Simulation summary

Within transition-state theory on optB88-vdW//r2SCAN+rVV10, the reaction OH* + Hhfac → hfac* + H2O (Hhfac = hexafluoroacetylacetone (enol)) on a-SiO₂ with a surface OH coverage of 4.1 per nm² (at a gas pressure of 10 Pa, in a 1.45 nm² simulation cell) (remark: r2SCAN+rVV10 missed its lab check on sticking probabilities; one patch of a glass that a learned potential made; the slab has a lower form) is found to have an Arrhenius parameter E_a for the rate constant from the adsorbed state at 250 °C of 1.11 eV, a common logarithm of the forward reaction rate coefficient (per second, from the adsorbed state) at 250 °C of 0.0, a lg(k_rev/s⁻¹), T = 250 °C of 4.1 and a log10 of the reaction probability at 250 °C of -9.0.